Computed values

Q: What does CCSD(T)//PBE0-D3(BJ) give for the gas-phase reaction Mg(acac)2(OMe2) → Mg(acac)2 + Me2O (acac: acetylacetonato) (remark: not checked against measurements)?
A: The bond dissociation enthalpy at 298 K is 47.3 kJ/mol.

Q: What does ωB97M-V//PBE0-D3(BJ) give for the gas-phase reaction TaCl4(StBu) → TaCl4 + StBu (remark: not checked against measurements)?
A: The bond dissociation enthalpy at 298 K is 245.7 kJ/mol, the Gibbs energy of reaction at 298 K and 1 bar is 189 kJ/mol, the Gibbs energy of reaction at 500 K and 1 bar is 150 kJ/mol and the Gibbs energy of reaction at 700 K and 1 bar is 111 kJ/mol.

Task: estimate the r2SCAN-D4//PBE0-D3(BJ) result for the gas-phase reaction Ge(NMe2)(OiPr)3 → Ge(OiPr)3 + NMe2 (remark: not checked against measurements).
Answer: bond dissociation enthalpy at 298 K 283.3 kJ/mol

Q: What does CCSD(T)//PBE0-D3(BJ) give for the gas-phase reaction ReO3Br → ReO3 + Br?
A: The bond dissociation enthalpy at 298 K is 343.8 kJ/mol.